K4SnTe4 (P-43m), As_Te, doped with 25% arsenic
functional: PBEsol
total spin moment per cell: 1 μB
maximum local spin moment: 0.330 μB

(100)-oriented AlAs2Ga2Sb surface (Pmn21), 4.1 Å thick film
functional: LDA
electron affinity: 3.85 eV

(001)-oriented HfN5Ti2V2 surface (Immm), 22.4 Å thick film
functional: PBEsol
mean nearest-neighbour distance: 2.047 Å
height difference between the highest and lowest nuclei in the film: 21.04 Å
minimum interatomic distance: 1.954 Å

(010)-oriented CoGeNiSi surface (Pmc21), 5.7 Å thick film
functional: LDA
mean nearest-neighbour distance: 2.215 Å
height difference between the highest and lowest nuclei in the film: 4.550 Å
minimum interatomic distance: 2.174 Å

Br4Nb (C2/m)
functional: PBE+D3(BJ)
mean shortest distance from Br to any other atom: 2.553 Å

hcp Ru
functional: LDA (VWN)
density of electronic states g(E) within roughly 0.2 eV on either side of the Fermi level: 0.791 states/eV per atom

(010)-oriented MoW surface (Cmmm), 9.0 Å thick film
functional: MACE-MPA-0 (machine-learned potential)
surface formation energy: 3.02 J/m^2

ilmenite-type GeO3Zn (R-3), neutral F_i, relative to the pure elements, supercell of 40 atoms
functional: PBE
remark: doubtful: it includes the strain energy of another functional's geometry
ΔEf: 2.21 eV